| formula | case | functional | remark | result |
|---|---|---|---|---|
| cleavage of the Ni(C₂H₄)–CO bond in gas-phase Ni(C₂H₄)(CO) | - | PBE0-D3(BJ)//ωB97X-D3(BJ) | not checked against measurements | BDE at 0 K 2.09 eV |
| β-silicon nitride | point defect Agᵢ, μ_tot(q = +1) = 0 μB, μ_tot(q = 0) = 1 μB | HSE06 | such barriers missed their lab check, and real ones can be far lower | Marcus barrier for electron capture in charge state +1 0.06 eV |
| the aqueous cleavage of the Al-O bond of Al(OH)2(H2O)-OSi(OH)3 (a cluster model of a silicate of Al) by acetic acid | 3 further explicit waters, etchant at 1 mol/L, a path on which the metal first binds the new group | LC-ωPBE-D3(BJ)/SMD//B3LYP-D4 | this method missed its lab check; the change with temperature is unreliable; the metal has fewer neighbors than in many solids, so may react far more easily than its film; the metal may hold too few waters; ωB97M-V's barriers on metals are below measured ones; forms with a further bridge, which can be much lower, were left out | per-bond log10 TST rate (rate in s⁻¹) for 1 M etchant at T = 80 °C 6.6 |
| clean TiN(100) | tricarbonyl(2,3-dimethylbutadiene)ruthenium adsorbed on a full inhibitor layer of butanal (bound by butanal → C4H7O* + ½ H2; 5.6 per nm²), less one molecule per cell,, 1.78 nm² surface unit cell | optB88-vdW//r²SCAN+rVV10 | not checked against measurements; its electronic state is in doubt | ΔE_ads for the molecularly adsorbed state (negative = stable) -0.80 eV |
| Si dangling bond (backed by two Si and one Ge) with added H near the interface of HfO2/SiO2 on Si0.5Ge0.5(001) strained to Si | 0.6 Å from interface 1 into the Si₀.₅Ge₀.₅, whose upper (001) face abuts SiO₂ | HSE06 | one site in one model | net magnetic moment (spin only) in charge state 0 0.00 μB |
| fluorine-on-oxygen substitutional defect in amorphous indium-gallium-zinc oxide (In:Ga:Zn molar ratio of 1:3:6) | at an O site originally bonded to In at 2.12 Å, Zn at 2.15 Å, In at 2.29 Å, In at 2.41 Å, Fermi level at the conduction band minimum, against ½F2 and ½O2 | HISS | a learned potential made the glass; not checked against measurements; one site in one model | charged-state formation energy (q = +1) -0.81 eV; charged-state formation energy (q = -1) -0.86 eV |
| clean Cu(111) | reaction SiH(NMe2)3 → SiH(NMe2)2* + NMe2* (SiH(NMe2)3 = tris(dimethylamino)silane), 0.88 nm² surface unit cell | rev-vdW-DF2//r²SCAN+rVV10 | r2SCAN+rVV10 missed its lab check on barriers | barrier height measured from the adsorbed state 1.00 eV; saddle-point energy relative to the isolated reactants 0.25 eV |
| amorphous mixed oxide of indium, gallium and zinc in the atomic proportions 1:2:1 | Zn atom (bonded to 4 O; 3.86 Å from the defect) at an O vacancy holding one H (charge +1; as H on metal; the missing O was bonded to 1 In and 2 Ga; nearest metals Ga at 1.8 Å, In at 1.9 Å, Ga at 2.2 Å, Ga at 3.6 Å and Ga at 3.7 Å) | HSE06 on r²SCAN geometries | such values missed their lab check; a learned potential made the glass; includes a lasting rearrangement of the glass | ⁶⁷Zn C_Q 37.1 MHz |
| NiO(acac)(ad) → Ni(acac)(ad) + O(ad) on nickel (111) | acac: acetylacetonate | r²SCAN+rVV10//rev-vdW-DF2 | the same calculation in rev-vdW-DF2 missed its lab check | activation barrier relative to the adsorbed reactant 0.37 eV |
| RP Sr₂TiO₄ | (001) film at +3% biaxial strain, space group Aea2, the ideal Ruddlesden-Popper cell's axes a ≤ b, single domain at 0 K and fixed strain | PBEsol | the same calculation in r2SCAN+rVV10 missed its lab check; functionals give different space groups; the cell is polar, so this may be a frozen ferroelectric's response | smallest principal component of the static permittivity tensor 16.8; middle principal value of the diagonalised static permittivity tensor 56.4; largest principal static dielectric constant 83.1 |
| the gas-phase dissociative ionization e⁻ + GaCpCl2 → GaCpCl⁺ + Cl + 2 e⁻ | - | PBE0-D3(BJ)//ωB97X-D3(BJ) | not checked against measurements | thermochemical threshold Eth(0 K) 10.61 eV |
| polar orthorhombic (Pca21) Hf0.5Zr0.5O2 with Gd on 6.25% of the cation sites and compensating vacancies on 1.56% of the O sites | (111) film at +3% biaxial strain, one quasi-random Hf15Zr15Gd2O63 cell, single domain, axis 1 the long one and 3 along the polarization as counted from fluorite | r²SCAN+rVV10 | not checked against measurements | elastic constant C11 231 GPa; elastic constant C22 339 GPa; elastic constant C33 347 GPa; elastic constant C23 92 GPa; elastic constant C13 52 GPa; elastic constant C12 66 GPa |
| Ti-doped monoclinic HfO₂ (P21/c) with 6.25% of cation sites substituted | polar-phase (111) in-plane lattice, ε∥ = -2%, this phase in its lowest-energy epitaxial orientation, single quasirandom Hf₃₀Ti₂O₆₄ supercell | r²SCAN | not checked against measurements; the monoclinic phase is strongly distorted | theoretical band gap (counting any defect levels) 3.66 eV |
| reaction of Si(OH)₃(OP(O)(OH)₂) with HF in water to yield H₃PO₄ and SiF(OH)₃ | 1 M in pure H2O, no dissociation, no explicit solvent waters | ωB97M-V/SMD//B3LYP-D4 | checked against only a few measurements; the continuum hydrates HF too weakly | ΔG_rxn at 25 °C -41.6 kJ/mol; electronic reaction energy ΔE -28.7 kJ/mol |
| W(110) with adsorbed CF₄ | - | optB88-vdW//rev-vdW-DF2 | the same calculation in rev-vdW-DF2 missed its lab check | ΔE_ads (negative for stable adsorption) -0.20 eV; formation energy (gas-phase references: HF, CH₄, H₂) 2.25 eV |
| reaction Rh(hfac)(CO)2(g) + 8/7 (CH3)3CNH2(g) → Rh(s) + 45/14 C2H2(g) + 8/7 HCN(g) + 4 CO(g) + 6 HF(g) | hfac: hexafluoroacetylacetonate | CCSD(T) with measured sublimation enthalpies | - | enthalpy of reaction at 298 K 8.35 eV |